First-principles data

| Crystal | Case | Method | Remark | Result |
|---|---|---|---|---|
| SiH2Cl2 on rutile TiO2(110) with a fluorinated surface of 5.2 terminal and 5.2 bridging F per nm² | coverage 0.87 per nm², intact | HSE06-D3//r2SCAN+rVV10 | not checked against measurements; depends on the slab's thickness; the surface is metastable, as it has a lower form; at best metastable, as a reacted form is lower in r2SCAN+rVV10 | adsorption energy E_ads (negative = exothermic) -0.47 eV |
| incoming F atom adsorbed on Ru(0001) with 3.9 CO per nm² already on the surface | 1.02 nm² cell | r2SCAN+rVV10//rev-vdW-DF2 | the same calculation in rev-vdW-DF2 missed its lab check on clean surfaces | E_ads (negative if bound) -4.27 eV; adsorption energy penalty vs. the clean surface (positive = weaker binding) -0.05 eV |
| SnMe4 adsorbed on hydroxylated α-Al2O3(0001), with 15.3 bridging OH per nm² | coverage 0.73 per nm², intact | r2SCAN+rVV10 | not checked against measurements | adsorption energy E_ads (negative = exothermic) -0.52 eV |
| benzene adsorbed on hydroxylated monoclinic HfO2(-111), with 2.3 terminal OH and 2.3 bridging OH per nm² | coverage 0.76 per nm², intact | HSE06-D3//r2SCAN+rVV10 | not checked against measurements | adsorption energy E_ads (negative = exothermic) -0.82 eV |
| Al(CH3)3_ads on molybdenum (110) | - | rev-vdW-DF2 | this method missed its lab check; some starts fell apart, so it may be short-lived | E_ads (negative if bound) -1.86 eV; formation energy E_f with respect to solid aluminum and gaseous CH4 and H2 0.15 eV |
| cyclo[CH2CH2CH2CH2CH2CH2] adsorbed on Ni(111) | - | rev-vdW-DF2 | this method missed its lab check | E_ads (negative if bound) -0.60 eV; formation energy with CH4(g) and H2(g) as reference states 3.21 eV |
| GeH4/hydroxylated m-ZrO2(-111), bridging OH density 4.5 nm⁻² | coverage 0.75 per nm², intact | r2SCAN+rVV10 | not checked against measurements | adsorption energy E_ads (negative = exothermic) -0.41 eV |
| Si(OEt)4 adsorbed on Si(111), with one H on each top Si atom | coverage 0.87 per nm², intact | HSE06-D3//r2SCAN+rVV10 | not checked against measurements | adsorption energy E_ads (negative = exothermic) -0.72 eV |